Simulation summary

compound; space group; system; functional; remark; result
Nb; Im-3m; fully relaxed (112)[-1-11] shear deformation; r2SCAN; -; τ_true(γ = 1.4%) 0.23 GPa
Au; Fm-3m; fully relaxed (111)[11-2] shear deformation; RPBE; so low a stress is rough, and there may be a later peak; τ_true(γ = 17.5%) 0.36 GPa
AlN; P6_3mc; ordered Ga-for-Al substitution (1 per 4 Al sites), B4 (wurtzite) lattice, electrically neutral P3m1 cell of Al3GaN4, layered ordering with all-Ga (0001) planes, [-12-10] shear deformation on (10-10), all other stresses held at zero; RPBE; -; "τ_true(γ = 1.4%) 1.63 GPa; τ_true(γ = 3.5%) 4.04 GPa; τ_true(γ = 7%) 7.87 GPa; τ_true(γ = 10.5%) 11.3 GPa; τ_true(γ = 14%) 14.2 GPa; τ_true(γ = 17.5%) 16.4 GPa"
Fe; Im-3m; in shear on (001) along [100], other stresses relaxed; PBEsol; functionals differ widely for this metal; "τ_true(γ = 18.4%) 18.9 GPa; τ_true(γ = 18.8%) 18.9 GPa; τ_true(γ = 19.2%) 18.1 GPa"
TaN; Fm-3m; fully relaxed (001)[110] shear deformation; RPBE; in r2SCAN the structure is unstable, or nearly so, even before it's strained; "τ_true(γ = 1.4%) 0.65 GPa; τ_true(γ = 3.5%) 1.72 GPa; τ_true(γ = 7%) 3.95 GPa; τ_true(γ = 10.5%) 5.84 GPa; τ_true(γ = 14%) 7.54 GPa; τ_true(γ = 15.8%) 8.00 GPa"
TiN; Fm-3m; fully relaxed (001)[100] shear deformation; PBEsol; -; "τ_true(γ = 21%) 33.8 GPa; τ_true(γ = 24.5%) 37.4 GPa; τ_true(γ = 28%) 39.7 GPa; τ_true(γ = 29.8%) 40.0 GPa; τ_true(γ = 31.5%) 39.7 GPa; τ_true(γ = 35%) 36.7 GPa"
W; Im-3m; fully relaxed (112)[11-1] shear deformation; r2SCAN; -; "τ_true(γ = 1.4%) 2.44 GPa; τ_true(γ = 3.5%) 5.96 GPa; τ_true(γ = 7%) 11.3 GPa; τ_true(γ = 10.5%) 15.6 GPa; τ_true(γ = 14%) 18.5 GPa; τ_true(γ = 17.5%) 20.6 GPa"
GaAs; F-43m; ordered Al-for-Ga substitution (1 per 4 Ga sites), charge-neutral Ga3AlAs4 cell with P-43m symmetry, sheared on the (111) plane in the [11-2] direction, remaining stresses relaxed to zero; PBEsol; -; "τ_true(γ = 21%) 4.63 GPa; τ_true(γ = 24.5%) 4.88 GPa; τ_true(γ = 28%) 4.99 GPa; τ_true(γ = 31.5%) 4.85 GPa"